Simulation summary

Compound & Symmetry & Case & Method & Lowest optical-branch frequency at the BZ center (negative for an imaginary mode) [cm⁻¹] \\
\hline
SnBi$_2$Sb$_2$Te$_7$ & P$\bar{3}$m1 & at 1 GPa & PBE+D3(BJ) & 23.38 \\